{"formula": "m-HfO2", "case": "Mg-for-Hf substitution paired with an O vacancy defect, charge +1, spin 1/2, on the O site with 3 Hf at a mean 2.08 Å, about C1 symmetry, nucleus: Hf with 7 O at 2.02 to 2.24 Å, 2.18 Å from the atom with the most spin", "xc": "hybrid DFT (HSE06)", "remark": "this charge is never the stable one; the isotropic part lacks core polarization", "A_iso(¹⁷⁷Hf) [MHz]": -16.3, "¹⁷⁷Hf dipolar HFC A_dip (A∥ = A_iso + 2A_dip) [MHz]": -0.63}